First-principles data

Task: estimate the r2SCANh result for CaPbZr2O6 (calcium lead zirconium oxide) (P1).
Answer: formation energy -3.1 eV/atom